{"compound": "bare monoclinic ZrO2(-111)", "system": "top Zr atom (originally bonded to 6 O) carrying 2 OCH3 (the surface has 2 H on its O atoms), 1.33 nm² cell", "method": "r2SCAN+rVV10", "outward displacement of the Zr atom [Å]": -0.02}